Computed values

DFT (r2SCAN) predicts that an O atom (of a hydroxyl; neighbours Zn at 2.05 Å (which has 5 O), Zn at 2.09 Å (5 O), In at 2.27 Å (6 O); H at 1.014 Å; 1.01 Å from the defect) at interstitial H (charge -1; as a hydroxyl; nearest metals Zn at 2.2 Å, In at 2.4 Å, In at 2.6 Å, Zn at 2.7 Å and Zn at 2.8 Å) in In-Ga-Zn oxide (amorphous, 2:1:3 metal atomic ratio) (remark: such values missed their lab check; a learned potential made the glass; it may ionize in a larger cell; metals trap two of the electrons, and in HSE06 such forms are almost never as stable as charge +1) has a NQCC C_Q for ¹⁷O of -3.92 MHz and an EFG asymmetry parameter η of 0.24.